DFT results

Task: estimate the DFT-PBEsol result for In2GeF6 (C2/m).
Answer: onset of the high-absorption region (α ≥ 10/μm) 2.841 eV, 589 nm reflectivity 13.86 %, real refractive index (589 nm) 2.186, Im(ñ) at 589 nm 0.000, real refractive index (193 nm) 1.512 and Im(ñ) at 193 nm 0.766

Q: What does DFT-r2SCAN give for ordered Ba0.5Sr0.5O2 (C2/m) (at 12 gigapascals)?
A: The onset of the high-absorption region (α ≥ 10/μm) is 6.942 eV, the 589 nm reflectivity is 9.931 %, the real refractive index (589 nm) is 1.920, the Im(ñ) at 589 nm is 0.000, the real refractive index (193 nm) is 2.302 and the Im(ñ) at 193 nm is 0.015.